Formula	System	Theory	Remark	Result
4-layer stack of BN in Ab Bc Ab Bc stacking	stacking sequence read from the bottom up, capital letters denote anions	rev-vdW-DF2	not checked against measurements	perpendicular separation of neighbouring atomic planes across the gap between layers 1 and 2 from the bottom 3.272 Å; perpendicular separation of neighbouring atomic planes across the gap between layers 2 and 3 from the bottom 3.259 Å; perpendicular separation of neighbouring atomic planes across the gap between layers 3 and 4 from the bottom 3.270 Å
monolayer WS2 on bilayer MoS2 in the AbA BaB AbA stacking configuration	anion positions in capital letters, lowest plane first, strained to remove the lattice mismatch	LDA	not checked against measurements	perpendicular separation of neighbouring atomic planes across the gap between layers 1 and 2 from the bottom 2.925 Å; perpendicular separation of neighbouring atomic planes across the gap between layers 2 and 3 from the bottom 2.939 Å
stack of MoSe2, MoSe2 and WSe2 (bottom to top) in AbA BcB AbA stacking	anion positions in capital letters, lowest plane first, strained to remove the lattice mismatch	r2SCAN+rVV10	not checked against measurements	perpendicular separation of neighbouring atomic planes across the gap between layers 1 and 2 from the bottom 3.248 Å; perpendicular separation of neighbouring atomic planes across the gap between layers 2 and 3 from the bottom 3.258 Å
AbA-BcB-AbA-stacked 3-layer MoSe2	stacking sequence read from the bottom up, capital letters denote anions	rev-vdW-DF2	not checked against measurements	perpendicular separation of neighbouring atomic planes across the gap between layers 1 and 2 from the bottom 3.157 Å; perpendicular separation of neighbouring atomic planes across the gap between layers 2 and 3 from the bottom 3.157 Å